[HSE06 on r2SCAN geometries] amorphous InGaZnO4 with a low mass density of 4.75 g cm⁻³, Ga atom (bonded to 4 O; 3.96 Å from the defect) at an O vacancy (charge +2; the missing O was bonded to 2 In and 1 Ga; nearest metals In at 1.9 Å, In at 2.5 Å, Ga at 2.7 Å, Ga at 3.4 Å and In at 3.8 Å) (remark: such values missed their lab check; a learned potential made the glass): C_Q (e²qQ/h) of ⁷¹Ga = 14.0 MHz
[r2SCAN] a-In–Ga–Zn–O with cation ratio In:Ga:Zn = 5:1:3, Ga atom (bonded to 4 O; 3.24 Å from the defect) at an O vacancy holding one H (charge -1; as H on metal; the missing O was bonded to 1 Ga and 2 Zn; nearest metals Zn at 2.0 Å, Zn at 2.0 Å, Ga at 2.1 Å, In at 2.6 Å and Ga at 3.3 Å) (remark: such values missed their lab check; a learned potential made the glass; metals trap two of the electrons, and in HSE06 such forms are almost never as stable as charge +1): C_Q (e²qQ/h) of ⁷¹Ga = -9.6 MHz, electric field gradient asymmetry parameter = 0.80
[r2SCAN] amorphous In-Ga-Zn oxide (In:Ga:Zn = 2:1:1), Ga atom (bonded to 4 O at 1.83 to 1.89 Å) (the 3rd highest in coupling of 3 such), defect-free, quenched sample 6 (remark: such values missed their lab check; a learned potential made the glass): C_Q (e²qQ/h) of ⁷¹Ga = 9.8 MHz, electric field gradient asymmetry parameter = 0.52
[LAK on r2SCAN geometries] non-crystalline In-Ga oxide of metal composition In:Ga = 1:1, Ga atom (bonded to 4 O at 1.82 to 1.88 Å), sample 1, generated by quenching, no defect introduced (remark: such values missed their lab check; a learned potential made the glass): C_Q (e²qQ/h) of ⁷¹Ga = 11.7 MHz
[LAK on r2SCAN geometries] non-crystalline Ga-Zn oxide of metal composition Ga:Zn = 2:1, Ga atom (bonded to 4 O; 3.73 Å from the defect) at an O vacancy holding two H (charge 0; as two H on metals; the missing O was bonded to 3 Ga; nearest metals Ga at 1.6 Å, Ga at 2.2 Å, Ga at 3.1 Å, Zn at 3.2 Å and Ga at 3.3 Å) (remark: such values missed their lab check; a learned potential made the glass): C_Q (e²qQ/h) of ⁷¹Ga = 23.1 MHz
[HSE06 on r2SCAN geometries] a-In–Ga–Zn–O with cation ratio In:Ga:Zn = 1:2:1, Ga atom (bonded to 4 O; 3.73 Å from the defect) at an O vacancy holding two H (charge 0; as two H on metals; the missing O was bonded to 1 In, 2 Ga and 1 Zn; nearest metals Zn at 1.9 Å, Ga at 2.0 Å, In at 2.2 Å, Ga at 3.0 Å and Ga at 3.2 Å) (remark: such values missed their lab check; a learned potential made the glass; includes a lasting rearrangement of the glass): C_Q (e²qQ/h) of ⁷¹Ga = 40.1 MHz
[LAK on r2SCAN geometries] a-In–Ga–Zn–O with cation ratio In:Ga:Zn = 1:4:1, Ga atom (bonded to 5 O; 3.74 Å from the defect) at an O vacancy (charge 0; the missing O was bonded to 1 In and 2 Ga; nearest metals Ga at 1.3 Å, Ga at 1.6 Å, In at 2.2 Å, In at 3.4 Å and Ga at 3.4 Å) (remark: such values missed their lab check; a learned potential made the glass): C_Q (e²qQ/h) of ⁷¹Ga = -10.0 MHz
[HSE06 on r2SCAN geometries] a-In–Ga–Zn–O with cation ratio In:Ga:Zn = 2:2:1, Ga atom (bonded to 5 O; 3.82 Å from the defect) at interstitial H (charge -1; as a hydroxyl; nearest metals Zn at 2.4 Å, Ga at 2.5 Å, In at 2.5 Å, In at 3.0 Å and Ga at 3.2 Å) (remark: such values missed their lab check; a learned potential made the glass; it may ionize in a larger cell; metals trap two of the electrons, and in HSE06 such forms are almost never as stable as charge +1): C_Q (e²qQ/h) of ⁷¹Ga = -10.2 MHz
[LAK on r2SCAN geometries] Ga2O3 with an amorphous structure, Ga atom (bonded to 5 O; 3.86 Å from the defect) at an O vacancy holding one H (charge -1; as H on metal; the missing O was bonded to 4 Ga; nearest metals Ga at 1.2 Å, Ga at 1.5 Å, Ga at 3.2 Å, Ga at 3.4 Å and Ga at 3.4 Å) (remark: such values missed their lab check; a learned potential made the glass; metals trap two of the electrons, and in HSE06 such forms are almost never as stable as charge +1): C_Q (e²qQ/h) of ⁷¹Ga = 14.5 MHz
[r2SCAN] amorphous Ga-Zn oxide (Ga:Zn = 5:1), Ga atom (bonded to 4 O; 3.06 Å from the defect) at interstitial H (charge -1; as a hydroxyl; nearest metals Zn at 2.4 Å, Ga at 2.4 Å, Ga at 2.9 Å, Ga at 3.1 Å and Ga at 3.6 Å) (remark: such values missed their lab check; a learned potential made the glass; metals trap two of the electrons, and in HSE06 such forms are almost never as stable as charge +1; includes a lasting rearrangement of the glass): C_Q (e²qQ/h) of ⁷¹Ga = 20.8 MHz, electric field gradient asymmetry parameter = 0.73
[LAK on r2SCAN geometries] non-crystalline Ga-Zn oxide of metal composition Ga:Zn = 1:2, Ga atom (bonded to 4 O; to 5 O without the defect; 3.41 Å from the defect) at interstitial H (charge -1; as H on metal; nearest metals Zn at 1.6 Å, Zn at 1.8 Å, Ga at 2.8 Å, Ga at 2.9 Å and Ga at 3.1 Å) (remark: such values missed their lab check; a learned potential made the glass; usually not the lowest form at this charge): C_Q (e²qQ/h) of ⁷¹Ga = -12.7 MHz
[HSE06 on r2SCAN geometries] non-crystalline In-Ga oxide of metal composition In:Ga = 1:2, Ga atom (bonded to 4 O; 3.97 Å from the defect) at an O vacancy (charge +2; the missing O was bonded to 2 In and 2 Ga; nearest metals In at 2.1 Å, Ga at 2.4 Å, Ga at 2.5 Å, In at 2.5 Å and Ga at 3.6 Å) (remark: such values missed their lab check; a learned potential made the glass): C_Q (e²qQ/h) of ⁷¹Ga = 19.4 MHz
[LAK on r2SCAN geometries] amorphous In-Ga-Zn oxide (In:Ga:Zn = 5:1:6), Ga atom (bonded to 5 O at 1.86 to 2.14 Å), defect-free, quenched sample 2 (remark: such values missed their lab check; a learned potential made the glass): C_Q (e²qQ/h) of ⁷¹Ga = -22.8 MHz
[HSE06 on r2SCAN geometries] a-In–Ga–Zn–O with cation ratio In:Ga:Zn = 4:2:3, Ga atom (bonded to 4 O; 3.78 Å from the defect) at interstitial H (charge +1; as a hydroxyl; nearest metals Zn at 2.5 Å, In at 2.6 Å, Ga at 2.6 Å, In at 3.3 Å and Ga at 3.4 Å) (remark: such values missed their lab check; a learned potential made the glass; includes a lasting rearrangement of the glass): C_Q (e²qQ/h) of ⁷¹Ga = 14.0 MHz
[r2SCAN] a-In–Ga–Zn–O with cation ratio In:Ga:Zn = 3:1:2, Ga atom (bonded to 4 O; 3.67 Å from the defect) at interstitial H (charge -1; as a hydroxyl; nearest metals Ga at 2.4 Å, In at 2.6 Å, Zn at 2.7 Å, In at 2.7 Å and In at 2.9 Å) (remark: such values missed their lab check; a learned potential made the glass; metals trap two of the electrons, and in HSE06 such forms are almost never as stable as charge +1; includes a lasting rearrangement of the glass): C_Q (e²qQ/h) of ⁷¹Ga = 7.7 MHz, electric field gradient asymmetry parameter = 0.61
[HSE06 on r2SCAN geometries] a-In–Ga–Zn–O with cation ratio In:Ga:Zn = 2:3:1, Ga atom (bonded to 4 O; 3.31 Å from the defect) at interstitial H (charge -1; as a hydroxyl; nearest metals Ga at 2.4 Å, In at 2.6 Å, Ga at 2.6 Å, In at 3.0 Å and Zn at 3.1 Å) (remark: such values missed their lab check; a learned potential made the glass; metals trap two of the electrons, and in HSE06 such forms are almost never as stable as charge +1): C_Q (e²qQ/h) of ⁷¹Ga = 18.0 MHz